DFT results

r2SCAN gives the (11-1) surface of Pb3Bi2Te6 (C2/m) a specific surface energy of 0.2 J/m^2.

r2SCAN+U predicts that tetragonal CuPdO2 (I4122) has a largest site-resolved magnetic moment of 0.65 μ_B, a magnetization of 0.00 T and an E(lowest non-FM order) − E(FM) of -22 meV per magnetic atom.

r2SCAN gives trigonal Mg4Ti2O3N3 (P-3m1) an E_f of -2.4 eV/atom.

r2SCAN+rVV10 gives rhombohedral PtSnS3(0001) surface (R-3) an IP of 4.9 eV.

r2SCAN gives monoclinic Sr2YIrO6 (P21/c) a mass density of 6.68 g/cm³, an E_compound − E_competing phases of -20 meV/atom, a crystal binding energy relative to isolated atoms of 5.79 eV/atom and a DOS at the Fermi level of 0.32 per eV per atom.

PBEsol, with the gap widened to HSE06's gives chalcopyrite copper thiogallate (carriers: both) an ε∞ (scissor-corrected to the HSE06 gap) of 6.8 and a static dielectric constant with the band gap corrected to the HSE06 value of 9.2.

PBEsol predicts that Mg3Zr4N7 (I4/mmm) (wavelength: 1064, thickness: 10) has a lowest of the three principal plasma energies of 2.06 eV, a middle principal plasma frequency normalised by the highest of 1, a transparency bandwidth above the lowest plasmon energy of 0.08 eV, an optical reflectivity at a wavelength of 1064 nm of 61 %, a plasmonic figure of merit −ε′/ε″ at 1064 nm of 1.45 and a lightness index L* of 54.

r2SCAN predicts that LiSrAsO4 (P31c) has a volume of 14 Å³ per atom.

r2SCAN predicts that trigonal LiHf4TiCo5Sb4Te2 (P3m1) has a mass density of 9.26 g/cm³, an E_compound − E_competing phases of 31 meV/atom and a crystal binding energy relative to isolated atoms of 4.83 eV/atom.

r2SCAN+rVV10 gives monoclinic ZrSeS2 (P21/m) a bulk modulus K of 42 GPa.

r2SCAN+rVV10 gives rhombohedral InMoS2 (R-3m) a volume of 20 Å³ per atom.

an optimally tuned hybrid with spin-orbit coupling predicts that tetragonal Cs4HgCdSn2 (P42/m) has a calculated energy gap of 1.0 eV.

r2SCAN+U predicts that monoclinic GeV3O9 (Cc) has a mass density of 3.24 g/cm³ and an E_compound − E_competing phases of 56 meV/atom.

r2SCAN gives rhombohedral Ba6Sn2NBr (R-3) a G of 9 GPa and a Young modulus of 23 GPa.

r2SCAN+DMFT at 600 K with no U on the anions and a fixed double counting predicts that orthorhombic HfMn2Co3Sb3 (Imm2) (double counting: fixed, bands: r2scan, kelvin: 600, wavelength: 5000) has a band gap in the paramagnetic state (DMFT optics) of 0.0 eV, a DMFT reflectance at 5000 nm of 72 %, a DMFT absorption coefficient at 5000 nm of 15.1 per μm, a DMFT optical spectral weight below 0.5 eV relative to band theory of 61 %, a solar absorptance αs of a planar surface (DMFT) of 51 % and a visible light transmittance of a 10 nm metal film (DMFT) of 31 %.

r2SCAN gives trigonal SmEr9Bi2Pt2Sn7Ge3O42 (P-3m1) an E_f of -2.5 eV/atom.

r2SCAN gives cubic MgB12 (magnesium dodecaboride) (Fm-3m) a net spin moment of 0.0 μB per atom.

r2SCAN predicts that orthorhombic TaO(AsO4) (Cmc21) has a high-frequency dielectric constant of 3.52, a min ω_opt(Γ) of 79 cm⁻¹, a maximum zone-center phonon frequency with LO-TO splitting of 1061 cm⁻¹ and a mean wavenumber of the polar vibrational modes of 208 cm⁻¹.

a learned potential, quasi-harmonic to first order, on a structure that the potential relaxed and DFT didn't predicts that MgAl6SnSb8 (P-42m) has an axial thermal expansivity (1/c)(dc/dT) at 300 K from an ML potential of 4.1 ppm/K.

r2SCAN gives rhombohedral ScTi2B6(11-23) surface (R-3m) a vacuum work function of 4.2 eV.

r2SCAN predicts that triclinic GePO3N (P1) has a G of 33 GPa and a Young modulus of 77 GPa.

PBEsol gives orthorhombic MoRe2B (Cmcm) an E_f of -0.3 eV/atom.

r2SCAN+U predicts that trigonal Hf4TiO5 (P31m) has a calculated energy gap of 0.2 eV.

r2SCAN gives hexagonal WCrSi4(10-11) surface (P6422) (no spin) a specific surface energy of 2.2 J/m^2.

r2SCAN+rVV10 gives Zn2BeSe3 (Imm2) a bulk modulus K of 72 GPa.

As measured, GeSe (orthorhombic) has a band gap of 1.2 eV (approximate value). HSE06 predicts that rhombohedral germanium(II) selenide (R3m) has a calculated energy gap of 0.7 eV.

BSE on r2SCAN predicts that WOF4 (I4) has a X-ray linear dichroism (XLD) at the oxygen K edge of 6.73 Mb and a Bethe-Salpeter exciton binding energy Eb of the first O 1s absorption peak of 3.9 eV.

r2SCAN predicts that La2C2N (I41/amd) has a volume of 18 Å³ per atom.

r2SCAN gives orthorhombic GeSi7C8 (Pmm2) an E_f of -0.2 eV/atom.

Boltzmann equation in PET-MAD, on a structure that the potential relaxed and DFT didn't predicts that monoclinic Na2CuAuO4 (P2/m) (temperature: 300) has a MLIP-BTE fraction of phonon thermal conductivity arising from intermode tunneling at 300 K of 3.13 %, a four-phonon scattering rate normalized to the total rate for heat-carrying phonons at 300 K (BTE with MLP force constants) of 10.4 %, a phonon mean free path at 50% cumulative lattice thermal conductivity at 300 K (BTE, machine-learning potential) of 16.2 nm, a lattice thermal conductivity κa at 300 K (Boltzmann transport, ML potential) of 2.61 W/m·K, a κph,b (300 K, MLIP + BTE) of 24.89 W/m·K and a lattice thermal conductivity κL in the c direction at 300 K from the phonon BTE with a machine learning interatomic potential of 4.68 W/m·K.

r2SCAN+U with the gap of G0W0@r2SCAN, with independent particles predicts that columbite-type cadmium metavanadate (gap: G0W0, wavelength: 248, period: 100, width: 30, height: 150) has a film refractive index at 248 nm of 2.81 and a film extinction coefficient at 248 nm of 1.76.

r2SCAN gives monoclinic Al2SnO5 (Cm) a volume of 12 Å³ per atom.